First-principles data

- N on Si's site with added H near the interface of pseudomorphic Si0.75Ge0.25 on Si(001), 0.3 Å into the Si from interface 1: r²SCAN (remark: one site in one model; this method missed its lab check) Si–H separation at charge state 0 1.471 angstrom, harmonic Si-H stretching-mode wavenumber (q = 0) 2270 cm-1, anharmonic Si-H stretch vibration wavenumber, q = 0 2177 cm-1, harmonic Si–D stretching frequency, charge state 0 1634 cm-1, anharmonic Si-D stretch wavenumber at charge state 0 1586 cm-1
- Si vacancy containing added H near the interface of Si<sub>2</sub>N<sub>2</sub>O with the (001) face of Si, 3.5 Å into the Si from interface 1: r²SCAN (remark: one site in one model; a broken-symmetry spin state; this method missed its lab check) Si–H separation at charge state 0 1.491 angstrom, harmonic Si-H stretching-mode wavenumber (q = 0) 2143 cm-1, anharmonic Si-H stretch vibration wavenumber, q = 0 2058 cm-1, harmonic Si–D stretching frequency, charge state 0 1542 cm-1, anharmonic Si-D stretch wavenumber at charge state 0 1498 cm-1